Computed values

According to ωB97M-V//ωB97X-D3(BJ), the gas-phase dissociative ionization e⁻ + MoCp → Mo⁺ + Cp + 2 e⁻ (remark: not checked against measurements) has a thermodynamic threshold energy at 0 K of 9.29 eV.
At the ωB97M-V//ωB97X-D3(BJ) level, gas-phase negative ion formation via e⁻ + NbF$_2$Cl$_3$ → NbFCl$_3$⁻ + F (remark: not checked against measurements) shows a thermodynamic threshold energy at 0 K of 2.23 eV.
At the r2SCAN-D4//ωB97X-D3(BJ) level, the gas-phase dissociative ionization e⁻ + Si(OH)(OEt)3 → Si(OH)(OEt)2⁺ + OEt + 2 e⁻ (remark: not checked against measurements; a structure keeps a stray imaginary mode) shows a thermodynamic threshold energy at 0 K of 11.11 eV.
According to CCSD(T)//ωB97X-D3(BJ), gas-phase negative ion formation via e⁻ + MoSCl$_4$ → MoSCl$_3$⁻ + Cl (remark: not checked against measurements; some of this molecule's thresholds have a large triples correction) has a thermodynamic threshold energy at 0 K of -0.92 eV.
At the ωB97M-V//ωB97X-D3(BJ) level, the gas-phase ion-pair formation e⁻ + isoprene → CH3C(CH2)CCH2⁺ + H⁻ + e⁻ (parent molecule: 2-methyl-1,3-butadiene) (remark: not checked against measurements) shows a thermodynamic threshold energy at 0 K of 10.67 eV.
According to PBE0-D3(BJ)//ωB97X-D3(BJ), O-atom loss on electron ionization of gaseous SO$_3$ (products: SO$_2$⁺ + O + 2 e⁻) (remark: not checked against measurements) has a thermodynamic threshold energy at 0 K of 15.77 eV.
At the PBE0-D3(BJ)//ωB97X-D3(BJ) level, the gas-phase dissociative ionization e⁻ + ZnEtI → ZnI⁺ + C2H5 + 2 e⁻ (remark: not checked against measurements) shows a thermodynamic threshold energy at 0 K of 11.03 eV.
At the B2GP-PLYP-D3(BJ)//ωB97X-D3(BJ) level, the gas-phase dissociative electron attachment e⁻ + SiCl3(OtBu) → SiCl3 + OtBu⁻ (remark: not checked against measurements) shows a thermodynamic threshold energy at 0 K of 3.30 eV.
According to CCSD(T)//ωB97X-D3(BJ), the gas-phase dissociative ionization e⁻ + Te(NMe2) → Te + NMe2⁺ + 2 e⁻ (remark: not checked against measurements; a ground state's spin is unsure; the ion is taken intact, though it has a lower isomer) has a thermodynamic threshold energy at 0 K of 10.79 eV.
At the r2SCAN-D4//ωB97X-D3(BJ) level, the gas-phase dissociative ionization e⁻ + TiCl3(OiPr) → TiCl3 + OiPr⁺ (rearranged) + 2 e⁻ (remark: not checked against measurements) shows a thermodynamic threshold energy at 0 K of 9.98 eV.
According to CCSD(T)//ωB97X-D3(BJ), the gas-phase dissociative ionization e⁻ + AsMe3 → AsMe2⁺ + CH3 + 2 e⁻ (remark: not checked against measurements) has a thermodynamic threshold energy at 0 K of 10.60 eV.
At the r2SCAN-D4//ωB97X-D3(BJ) level, the electron-induced dipolar dissociation of gaseous GeH$_2$(OH) into H⁻ and GeH(OH)⁺ (remark: not checked against measurements) shows a thermodynamic threshold energy at 0 K of 10.15 eV.
According to PBE0-D3(BJ)//ωB97X-D3(BJ), the gas-phase ion-pair formation e⁻ + GaMe(OEt) → GaMe⁺ + OEt⁻ + e⁻ (remark: not checked against measurements) has a thermodynamic threshold energy at 0 K of 8.46 eV.
According to r2SCAN-D4//ωB97X-D3(BJ), the appearance of H⁺ from gaseous SnH$_3$(NCO) under electron impact (co-products: SnH$_2$(NCO) + 2 e⁻) (remark: not checked against measurements) has a thermodynamic threshold energy at 0 K of 16.62 eV.
According to ωB97M-V//ωB97X-D3(BJ), the gas-phase dissociative ionization e⁻ + ZrCl2(OH)2 → ZrCl2(OH) + OH⁺ + 2 e⁻ (remark: not checked against measurements) has a thermodynamic threshold energy at 0 K of 18.35 eV.
According to r2SCAN-D4//ωB97X-D3(BJ), the gas-phase dissociative electron attachment e⁻ + InF3(NCMe) → InF2(NCMe) + F⁻ (NCMe: acetonitrile) (remark: not checked against measurements) has a thermodynamic threshold energy at 0 K of 1.39 eV.
At the CCSD(T)//ωB97X-D3(BJ) level, the gas-phase dissociative electron attachment e⁻ + OsO2F2 → OsOF2 + O⁻ (remark: not checked against measurements; some of this molecule's thresholds have a large triples correction) shows a thermodynamic threshold energy at 0 K of 3.29 eV.
According to r2SCAN-D4//ωB97X-D3(BJ), the appearance of I⁺ from gaseous TaCl$_2$I under electron impact (co-products: TaCl$_2$ + 2 e⁻) (remark: not checked against measurements; includes a large, rough spin-orbit shift; a ground state's spin is unsure) has a thermodynamic threshold energy at 0 K of 13.76 eV.
According to B2GP-PLYP-D3(BJ)//ωB97X-D3(BJ), the gas-phase dissociative ionization e⁻ + Ta(NtBu)F3 → TaF3 + NtBu⁺ (rearranged) + 2 e⁻ (remark: not checked against measurements) has a thermodynamic threshold energy at 0 K of 12.16 eV.
At the PBE0-D3(BJ)//ωB97X-D3(BJ) level, the dipolar dissociation (DD) channel e⁻ + C$_2$H$_5$F → [CH$_3$]⁻ + [CH$_2$F]⁺ + e⁻ (gas phase) (parent molecule: fluoroethane) (remark: not checked against measurements) shows a thermodynamic threshold energy at 0 K of 13.06 eV.
At the B2GP-PLYP-D3(BJ)//ωB97X-D3(BJ) level, the gas-phase ion-pair formation e⁻ + ZnH(OiPr) → Zn(OiPr)⁺ + H⁻ + e⁻ (remark: not checked against measurements) shows a thermodynamic threshold energy at 0 K of 10.89 eV.
At the r2SCAN-D4//ωB97X-D3(BJ) level, dissociative electron ionisation of an isolated SeF molecule (products: Se, F⁺, 2 e⁻) (remark: not checked against measurements) shows a thermodynamic threshold energy at 0 K of 21.01 eV.
At the r2SCAN-D4//ωB97X-D3(BJ) level, the gas-phase dissociative ionization e⁻ + SiBr(OMe) → SiBr⁺ + OCH3 + 2 e⁻ (remark: not checked against measurements) shows a thermodynamic threshold energy at 0 K of 11.92 eV.
According to r2SCAN-D4//ωB97X-D3(BJ), the gas-phase dissociative ionization e⁻ + COS → CS⁺ + O + 2 e⁻ (remark: not checked against measurements) has a thermodynamic threshold energy at 0 K of 18.50 eV.